Compound, System, Functional, Remark, Result
amorphous indium gallium zinc oxide with an atomic ratio of In:Ga:Zn = 2:1:1, nearest metal to an H on metal at an O vacancy holding one H (charge -1; with two electrons trapped on metals), r²SCAN ΔSCF, not checked against measurements; a learned potential made the glass; most sites may ionize in a larger cell; some sites aren't minima in HSE06; some sites include a lasting rearrangement of the glass; most sites are probably less stable than at charge +1, 1σ spread of the Ga 2p core-level binding-energy shift over 10 sites where that atom is Ga 0.34 eV
amorphous ternary oxide containing gallium and zinc in a mole ratio of 1 to 5, metal with a share of the trapped electrons at interstitial H (charge -1; with two electrons trapped on metals), r²SCAN ΔSCF, not checked against measurements; a learned potential made the glass; some sites may ionize in a larger cell; most sites include a lasting rearrangement of the glass; most sites are probably less stable than at charge +1, 1σ spread of the Ga 2p core-level binding-energy shift over 11 sites where that atom is Ga 0.27 eV
amorphous indium gallium zinc oxide with an atomic ratio of In:Ga:Zn = 1:2:1, nearest metal to an H on metal at an O vacancy holding one H (charge +1), LAK ΔSCF on r²SCAN geometries, not checked against measurements; a learned potential made the glass; some sites include a lasting rearrangement of the glass, 1σ spread of the Ga 2p core-level binding-energy shift over 18 sites where that atom is Ga 0.19 eV; 1σ spread of the Zn 2p core-level binding-energy shift over 4 sites where that atom is Zn 0.35 eV
amorphous indium gallium zinc oxide with an atomic ratio of In:Ga:Zn = 1:4:1, metal atom (of those within 4 Å) whose 1s level changes most at an O vacancy (charge +2), r²SCAN ΔSCF, not checked against measurements; a learned potential made the glass; most sites include a lasting rearrangement of the glass, 1σ spread of the Ga 2p core-level binding-energy shift over 21 sites where that atom is Ga 0.42 eV; 1σ spread of the Zn 2p core-level binding-energy shift over 8 sites where that atom is Zn 0.39 eV
amorphous indium gallium zinc oxide with an atomic ratio of In:Ga:Zn = 1:1:2, metal atom (of those within 4 Å) whose 1s level changes most at interstitial H (charge +1), LAK ΔSCF on r²SCAN geometries, not checked against measurements; a learned potential made the glass; some sites include a lasting rearrangement of the glass, 1σ spread of the Ga 2p core-level binding-energy shift over 11 sites where that atom is Ga 0.23 eV; 1σ spread of the In 3d core-level binding-energy shift over 6 sites where that atom is In 0.25 eV; 1σ spread of the Zn 2p core-level binding-energy shift over 17 sites where that atom is Zn 0.30 eV
amorphous InGaZnO4 of low density (5.53 g/cm³), metal atom (of those within 4 Å) whose 1s level changes most at interstitial H (charge +1), r²SCAN ΔSCF, not checked against measurements; a learned potential made the glass; some sites include a lasting rearrangement of the glass, 1σ spread of the Ga 2p core-level binding-energy shift over 12 sites where that atom is Ga 0.27 eV; 1σ spread of the In 3d core-level binding-energy shift over 12 sites where that atom is In 0.31 eV
amorphous indium gallium zinc oxide with an atomic ratio of In:Ga:Zn = 1:3:2, nearest metal to an H on metal at an O vacancy holding two H (charge +2), r²SCAN ΔSCF, not checked against measurements; a learned potential made the glass; some sites include a lasting rearrangement of the glass, 1σ spread of the Ga 2p core-level binding-energy shift over 7 sites where that atom is Ga 0.41 eV